| Formula | Case | Theory | Remark | Lower-bound log10 uptake selectivity (rate on bare Si over rate on HfO$_{2}$) at 400 °C | Lower-bound log10 uptake selectivity (rate on bare Si over rate on HfO$_{2}$) at 500 °C | Lower-bound log10 uptake selectivity (rate on bare Si over rate on HfO$_{2}$) at 600 °C | Upper limit of the log10 uptake rate ratio, bare Si vs. HfO$_{2}$, at 400 °C | Upper limit of the log10 uptake rate ratio, bare Si vs. HfO$_{2}$, at 500 °C | Upper limit of the log10 uptake rate ratio, bare Si vs. HfO$_{2}$, at 600 °C |
|---|---|---|---|---|---|---|---|---|---|
| bare Si(100), with buckled dimers (p(2×2)) versus amorphous HfO2 with 6.7 OH per nm² | initial uptake of (tert-butyl)phosphine with no inhibitor, precursor at 10 Pa | transition-state theory on r2SCAN+rVV10 (no better than guessing on published processes) | this method missed its lab check on sticking probabilities; first steps on ideal surfaces, not a film's selectivity; one patch of a glass that a learned potential made; the limits are for a further step that takes 1 s or no time; this approach missed its lab check on selectivity; uptake on bare Si may be too low | 4.8 | 2.7 | 1.7 | 14.0 | 13.3 | 12.3 |